Computed values

monoclinic HfO2(-111) bearing 2.3 terminal and 2.3 bridging OH groups per nm², after uptake of 3.1 HF per nm², reaction HF(g) → HF(surface, split or whole), cell area 1.31 nm²
functional: RPA@PBEsol//r2SCAN+rVV10
remark: not checked against measurements
mean reaction energy (from zero up to this coverage): -1.65 eV

reconstructed fluorinated (010) surface of β-Ga2O3, with F in terminal and bridging sites, following adsorption of 4.4 HF per nm², reaction HF(g) → HF(surface, split or whole), cell area 1.37 nm²
functional: HSE06//r2SCAN+rVV10
remark: not checked against measurements; a rebuilt layer, which a real surface needn't reach
mean reaction energy (from zero up to this coverage): -0.86 eV
mean reaction energy (from 2.9 per nm² up to this coverage): -0.90 eV